Within vdW-DF3-opt2, TiAu2 (I4/mmm) is found to have a spin moment of Ti of 0.40 μB.
Within DFT-PBE, Magnéli phase Ti4O7 is found to have a spin moment of Ti of 0.29 μB.
α-TiPt was studied in SCAN, where its spin moment of Ti equals 0.31 μB.
Within HSEsol, B2 TiNi (Pm-3m) is found to have a spin moment of Ti of 0.69 μB and a spin moment of Ni of 1.16 μB.
Within optB86b-vdW, Ti5Ge3 (P6_3/mcm) is found to have a spin moment of Ti of 0.00 μB.
Within rVV10, tetragonal TiRh is found to have a spin moment of Ti of 0.00 μB.
Within optB86b-vdW, TiCoSn (F-43m) is found to have a spin moment of Ti of 0.00 μB and a spin moment of Co of 0.00 μB.
Within LAK, CdI2-type TiCl2 (P-3m1) (remark: it relaxed far from the starting structure) is found to have a spin moment of Ti of 1.51 μB.
TiOCl (Pmmn) was studied in BLYP (remark: it relaxed far from the starting structure), where its spin moment of Ti equals 0.61 μB.
Within AM05, beta-Ti3Au is found to have a spin moment of Ti of 0.00 μB.
C14 TiCr2 was studied in DFT (LDA), where its spin moment of Ti equals 0.00 μB and its spin moment of Cr equals 0.00 μB.
B19 TiPd (Pmma) was studied in revPBE+D3, where its spin moment of Ti equals 0.00 μB.
perovskite YTiO3 was studied in HSE06+D3, where its spin moment of Ti equals 0.66 μB. Measurements on YTiO3 (Pnma) find an ordered moment of 0.77 μB (powder, for Ti, low temperature, neutron diffraction).
Ti5Si3 (P6_3/mcm) was studied in revTPSS, where its spin moment of Ti equals 0.00 μB.
Within vdW-DF2, CsCl-type TiFe is found to have a spin moment of Ti of 0.00 μB and a spin moment of Fe of 0.00 μB.
Heusler Pd2TiIn was studied in vdW-DF-cx, where its spin moment of Ti equals 0.00 μB.
LiTi2O4 spinel was studied in revPBE, where its spin moment of Ti equals 0.00 μB.
α-Ti2O3 was studied in vdW-DF2, where its spin moment of Ti equals 0.00 μB.
TiBr2 (P-3m1) was studied in optB88-vdW, where its spin moment of Ti equals 1.36 μB.
Within BEEF-vdW, half-Heusler TiNiSb is found to have a spin moment of Ti of 0.00 μB.
TiOBr (Pmmn) was studied in vdW-DF2, where its spin moment of Ti equals 0.64 μB.